Simulation summary

[r2SCAN] Ir (Fm-3m), in tension along [210], other stresses relaxed (remark: not checked against measurements; approximate; only a few wavevectors were tested): σ_true at first loss of stability (by phonon softening) = 31.6 GPa, tensile ε_eng at instability onset = 8.4 %